DFT results

| Compound | Symmetry | Case | Functional | Remark | ΔE$_{sub}$ [eV] |
|---|---|---|---|---|---|
| rhombohedral Pb$_7$S$_6$Te | R$\bar{3}$m, no. 166 | Se$_\text{Te}$, 1/4 substitution | GGA-PBEsol | - | -0.37 |
| cubic Fr$_2$LaAgBr$_6$ | Fm$\bar{3}$m, no. 225 | Se$_\text{Br}$, 1/18 substitution | HSE | doubtful: it includes the strain energy of another functional's geometry | 2.78 |
| A15 Ti$_3$Au | - | Cu$_\text{Ti}$, 1/24 substitution | MACE-MPA-0 (machine-learned potential) | - | 0.84 |
| rutile iridium(IV) oxide | - | Re$_\text{Ir}$, 1/8 substitution | vdW-DF2 | doubtful: it includes the strain energy of another functional's geometry | -2.20 |